DFT results

methylated amorphous SiO2 (a model of SiOCH), with 2.8 Si-CH3 and 1.4 OH per nm², carrying the product of O-H* + MoF6 → O-MoF5* + HF, reaction MoF5* + H2 → MoHF4* + HF, 1.45 nm² cell | r2SCAN+rVV10 (remark: one patch of a glass that a learned potential made; the slab may have a lower form) | length of the new Mo-H bond in the product 1.67 Å